Computed values

FeO3Sc (space group No. 167) by PBEsol+DMFT → largest lasting moment of a d shell in the paramagnet 4.648 μB, largest instantaneous moment of a d shell 4.680 μB
C2Mn6O (space group No. 65) by PBEsol+DMFT → largest lasting moment of a d shell in the paramagnet 3.631 μB, largest instantaneous moment of a d shell 3.789 μB
Rb2VBr2I4 (space group I4/mmm) by PBEsol+DMFT → largest lasting moment of a d shell in the paramagnet 1.209 μB, largest instantaneous moment of a d shell 1.838 μB, mass enhancement of the quasiparticles 3.328
ClCr2ISe2 (space group No. 25) by PBEsol+DMFT → largest lasting moment of a d shell in the paramagnet 3.264 μB, largest instantaneous moment of a d shell 3.465 μB
Ag2Rh5 (space group No. 139) by PBEsol+DMFT → largest lasting moment of a d shell in the paramagnet 0.185 μB, largest instantaneous moment of a d shell 1.328 μB, mass enhancement of the quasiparticles 1.245
Co4RuZr (space group No. 216) by PBEsol+DMFT → largest lasting moment of a d shell in the paramagnet 0.554 μB, largest instantaneous moment of a d shell 1.561 μB, mass enhancement of the quasiparticles 1.743
Pd2Ti2VZr3 (space group No. 5) by PBEsol+DMFT → largest lasting moment of a d shell in the paramagnet 1.139 μB, largest instantaneous moment of a d shell 2.262 μB, mass enhancement of the quasiparticles 1.396
La2CoCuGe2 (space group P-6m2) by PBEsol+DMFT → largest lasting moment of a d shell in the paramagnet 0.351 μB, largest instantaneous moment of a d shell 1.494 μB, mass enhancement of the quasiparticles 1.258
Fe9Al2Ge (space group P-3m1) by PBEsol+DMFT → largest lasting moment of a d shell in the paramagnet 1.550 μB, largest instantaneous moment of a d shell 2.200 μB, mass enhancement of the quasiparticles 3.894
FeMnPtTi (space group No. 47) by PBEsol+DMFT → largest lasting moment of a d shell in the paramagnet 3.184 μB, largest instantaneous moment of a d shell 3.424 μB
Ni6SiC2F6 (space group P-31m) by PBEsol+DMFT → largest lasting moment of a d shell in the paramagnet 0.008 μB, largest instantaneous moment of a d shell 1.123 μB
CoFeSi (space group No. 62), at 5 GPa by PBEsol+DMFT → largest lasting moment of a d shell in the paramagnet 0.594 μB, largest instantaneous moment of a d shell 1.778 μB, mass enhancement of the quasiparticles 1.633
ZrTiSe3Te (space group Cm), at 4.5 GPa by PBEsol+DMFT → largest lasting moment of a d shell in the paramagnet 0.055 μB, largest instantaneous moment of a d shell 1.507 μB, mass enhancement of the quasiparticles 1.072
BV2 (space group No. 140), at 20 GPa by PBEsol+DMFT → largest lasting moment of a d shell in the paramagnet 0.097 μB, largest instantaneous moment of a d shell 1.790 μB, mass enhancement of the quasiparticles 1.187
Co8TiW3 (space group No. 115) by PBEsol+DMFT → largest lasting moment of a d shell in the paramagnet 0.354 μB, largest instantaneous moment of a d shell 1.607 μB, mass enhancement of the quasiparticles 1.441
C2CrLa (space group No. 38) by PBEsol+DMFT → largest lasting moment of a d shell in the paramagnet 1.041 μB, largest instantaneous moment of a d shell 2.219 μB, mass enhancement of the quasiparticles 1.995
LuNiGa5 (space group P4/mmm) by PBEsol+DMFT → largest lasting moment of a d shell in the paramagnet 0.011 μB, largest instantaneous moment of a d shell 0.982 μB, mass enhancement of the quasiparticles 1.045
B3Fe2 (space group No. 63) by PBEsol+DMFT → largest lasting moment of a d shell in the paramagnet 0.930 μB, largest instantaneous moment of a d shell 1.901 μB, mass enhancement of the quasiparticles 2.264
Ru7Al (space group Fm-3m) by PBEsol+DMFT → largest lasting moment of a d shell in the paramagnet 0.149 μB, largest instantaneous moment of a d shell 1.597 μB, mass enhancement of the quasiparticles 1.238
1T-S2V (space group No. 164) by PBEsol+DMFT → largest lasting moment of a d shell in the paramagnet 0.362 μB, largest instantaneous moment of a d shell 1.819 μB, mass enhancement of the quasiparticles 1.358
orthorhombic CuGeO3 (space group Pmma), +1.5% shear strain between [001] and [100] by PBEsol+DMFT → largest lasting moment of a d shell in the paramagnet 0.870 μB, largest instantaneous moment of a d shell 0.944 μB
ErGa4Ti2 (space group No. 139) by PBEsol+DMFT → largest lasting moment of a d shell in the paramagnet 0.283 μB, largest instantaneous moment of a d shell 1.659 μB, mass enhancement of the quasiparticles 1.203
BaPbRhSr (space group No. 160), on the lattice of BaSrRhGe by PBEsol+DMFT → largest lasting moment of a d shell in the paramagnet 0.044 μB, largest instantaneous moment of a d shell 1.019 μB, mass enhancement of the quasiparticles 1.029
NiAg6 (space group R-3m) by PBEsol+DMFT → largest lasting moment of a d shell in the paramagnet 0.493 μB, largest instantaneous moment of a d shell 0.996 μB, mass enhancement of the quasiparticles 1.983
HfMoS6Sn (space group No. 156) by PBEsol+DMFT → largest lasting moment of a d shell in the paramagnet 0.430 μB, largest instantaneous moment of a d shell 1.911 μB, mass enhancement of the quasiparticles 1.394
Ti3S (space group P6322), on the lattice of Zr3S by PBEsol+DMFT → largest lasting moment of a d shell in the paramagnet 0.247 μB, largest instantaneous moment of a d shell 1.722 μB, mass enhancement of the quasiparticles 1.357
Mn2S2SeSn (space group No. 12) by PBEsol+DMFT (remark: not the ground state) → largest lasting moment of a d shell in the paramagnet 3.409 μB, largest instantaneous moment of a d shell 3.613 μB
Mn2RuAuSb2 (space group P-4m2), +3% uniaxial strain along [110], other dimensions held by PBEsol+DMFT → largest lasting moment of a d shell in the paramagnet 3.827 μB, largest instantaneous moment of a d shell 3.933 μB
BiFe2O (space group No. 141) by PBEsol+DMFT → largest lasting moment of a d shell in the paramagnet 2.301 μB, largest instantaneous moment of a d shell 2.622 μB
Ba3NiO4 (space group No. 167) by PBEsol+DMFT → largest lasting moment of a d shell in the paramagnet 1.883 μB, largest instantaneous moment of a d shell 1.927 μB
C2V2Zr (space group No. 71) by PBEsol+DMFT → largest lasting moment of a d shell in the paramagnet 0.092 μB, largest instantaneous moment of a d shell 1.748 μB, mass enhancement of the quasiparticles 1.157
Mg7NiO8 (space group P4/mmm) by PBEsol+DMFT → largest lasting moment of a d shell in the paramagnet 1.878 μB, largest instantaneous moment of a d shell 1.909 μB